Computed values

r2SCAN meta-GGA predicts that an O atom (bonded to 1 Ga and 2 Zn; 3.92 Å from the defect) at an O vacancy holding one H (charge -1; as H on metal; the missing O was bonded to 2 In and 1 Zn; nearest metals In at 1.9 Å, Zn at 2.2 Å, In at 2.2 Å, Ga at 3.3 Å and Ga at 3.6 Å) in amorphous InGaZnO₄ (a-InGaZnO₄) (remark: such values missed their lab check; a learned potential made the glass; it may ionize in a larger cell; metals trap two of the electrons, and in HSE06 such forms are almost never as stable as charge +1; includes a lasting rearrangement of the glass) has a ¹⁷O quadrupole coupling constant (C_Q) of 4.72 MHz and a quadrupolar asymmetry of 0.30.